When L12 Pd₃V (+0.8% isotropic strain within the (111) plane) is calculated with SevenNet-0 (machine-learned potential) (remark: not the ground state; without LO-TO splitting), the ω_max(Γ) is 178 1/cm.
We ran vdW-DF3-opt1 on monoclinic Rb₄HCl₂Br (P2/m) (-1% [100] uniaxial strain) and found that its volume per atom is 34.1 Å³ per atom.
We ran PET-OMAD-S (machine-learned potential) on InAu2Sb (R-3m) and found that its elastic constant C44 is 30.51 GPa, its Poisson's ratio ν_H in the Hill approximation is 0.422, its polycrystalline longitudinal sound velocity is 2.892 km/s, its polycrystalline transverse sound velocity is 1.063 km/s and its elastic Debye temperature θ_D is 128.0 K.
When HfAlC2 (P4/mmm) (-2.4% uniaxial strain along [001]) is calculated with DFT-r2SCAN (remark: without LO-TO splitting), the ω_max(Γ) is 722 1/cm.
We ran OFR2 on tetragonal Rh₂Ti₅Ta (P4̄m2) and found that its average DOS within approximately ±0.2 eV of the Fermi level is 1.290 states/eV per atom.
When tetragonal Sn₈CoMn₃ (P422) is calculated with DFT-PBEsol (remark: doubtful), the formation energy per atom is -0.05 eV/atom.
We ran HISS on tetragonal Ga₃MgBa (I4̄m2) and found that its elastic constant C33 is 86.62 GPa, its elastic constant C44 is 49.37 GPa, its Poisson's ratio ν_H in the Hill approximation is 0.185, its polycrystalline longitudinal sound velocity is 4.335 km/s, its polycrystalline transverse sound velocity is 2.696 km/s and its elastic Debye temperature θ_D is 308.3 K.
We ran SevenNet-l3i5+D3(BJ) (machine-learned potential) on orthorhombic Ca₃BaSe₄ (Cmmm) and found that its incompressibility is 47 GPa.
When NaAg3SiSe4 (P-43m) (on the lattice of NaAg3TiSe4) is calculated with evGW0@r2SCAN, the calculated direct band gap is 1.595 eV.
We ran TM on HgGaCl (P3m1) (remark: doubtful: it includes the strain energy of another functional's geometry) and found that its formation energy per atom is -0.33 eV/atom.
When tetragonal ZnPb₄S₃Se₂ (I4mm) is calculated with DFT-PBEsol, the formation energy per atom is -0.49 eV/atom.
We ran PET-OMAD-S (machine-learned potential) on NbRhAl2 (P4/mmm) and found that its arithmetic mean of the Voigt and Reuss shear moduli is 80.31 GPa, its E_VRH is 206.9 GPa, its elastic constant C11 is 273.4 GPa, its elastic constant C12 is 98.80 GPa, its elastic constant C13 is 129.6 GPa and its elastic constant C33 is 208.8 GPa.